At the r2SCAN (on a learned potential's structures, which DFT didn't relax again where its forces were small, with any size correction from that potential's own relaxations) level, spinel MgGa2O4 [Fd-3m] (ion: Mg, by: vacancy, directions: 3) shows a 3D percolation barrier for vacancy-mediated Mg migration of 0.48 eV.